Calculated properties

Calculations on Mg2HgZnTe4 (Pm, #6) with SevenNet-l3i5 (machine-learned potential) yield a bulk modulus of 34 GPa.
Calculations on plumbous oxide (Pnma, #62) with rev-vdW-DF2 (remark: doubtful: the cell is unstable against strain in DFT) yield a bulk modulus of 25 GPa. Measurements on PbO (massicot, Pbcm) find a bulk modulus of 23 GPa (compression).
Calculations on Ta7Ni (Im-3m, #229) with PBEsol yield a bulk modulus of 209 GPa.
With PBEsol+D3, we obtain for carbon dioxide (P4_2/mnm, #136) a bulk modulus of 12 GPa. Experimentally, CO2 (Pa-3) has a bulk modulus of 6.35 GPa (150 K, adiabatic).
With EAM (force field), we obtain for Pd2Pt2Ni7 (C2/m) a bulk modulus of 177 GPa.
Calculations on CrFe3 (R-3m) with MEAM (force field) yield a bulk modulus of 183 GPa.
With PBEsol, we obtain for In2C3N6 (C2/m, #12) a bulk modulus of 97 GPa.
Calculations on Sc4SbTe3 (Pmm2) with r²SCAN yield a bulk modulus of 67 GPa.